Simulation summary

We ran DFT (r2SCAN) on RhSc2Si2 [C2/m] and found that its interband ε2 (3 eV) is 13 and its interband ε2 (5 eV) is 9.6.
When BaInMg2Sn [P4/nmm] is calculated with DFT (r2SCAN), the interband ε2 (3 eV) is 18 and the interband ε2 (5 eV) is 4.0.
We ran DFT (r2SCAN) on CuLa2Si [Amm2] and found that its interband ε2 (3 eV) is 10 and its interband ε2 (5 eV) is 6.7.
When Y2Ni4Al3 [Cmce] is calculated with DFT (r2SCAN), the interband ε2 (0.5 eV) is 82, the interband ε2 (0.75 eV) is 55, the interband ε2 (1 eV) is 37, the interband ε2 (1.25 eV) is 26, the interband ε2 (1.5 eV) is 21 and the interband ε2 (2 eV) is 19.
We ran DFT (r2SCAN) on Ca2OSiSr [P4/mmm] and found that its interband ε2 (0.5 eV) is 6.1, its interband ε2 (0.75 eV) is 6.5, its interband ε2 (1 eV) is 6.7, its interband ε2 (1.25 eV) is 7.1, its interband ε2 (1.5 eV) is 7.5 and its interband ε2 (2 eV) is 8.0.
We ran DFT (r2SCAN) on AlNTi3 [C2/m] and found that its interband ε2 (3 eV) is 14 and its interband ε2 (5 eV) is 7.9.
When Al3Au4Ca2Cu [P-4m2] is calculated with DFT (r2SCAN), the interband ε2 (3 eV) is 5.5 and the interband ε2 (5 eV) is 5.3.
When Ba2CuPt3Sb4 [P-4m2] is calculated with DFT (r2SCAN), the interband ε2 (3 eV) is 9.8 and the interband ε2 (5 eV) is 7.7.
We ran DFT (r2SCAN) on S3SrY2 [Immm] and found that its interband ε2 (3 eV) is 0.83 and its interband ε2 (5 eV) is 4.1.
We ran DFT (r2SCAN) on AgGa2Mg2 [C2/m] and found that its interband ε2 (0.5 eV) is 65, its interband ε2 (0.75 eV) is 46, its interband ε2 (1 eV) is 33, its interband ε2 (1.25 eV) is 24, its interband ε2 (1.5 eV) is 21 and its interband ε2 (2 eV) is 26.
When Ba3Ga2Sn4 [C2/m] is calculated with DFT (r2SCAN), the interband ε2 (0.5 eV) is 15, the interband ε2 (0.75 eV) is 9.6, the interband ε2 (1 eV) is 8.8, the interband ε2 (1.25 eV) is 8.6, the interband ε2 (1.5 eV) is 13 and the interband ε2 (2 eV) is 16.
When Mg8Au2Al [Imm2] is calculated with DFT (r2SCAN), the interband ε2 (3 eV) is 9.1 and the interband ε2 (5 eV) is 1.9.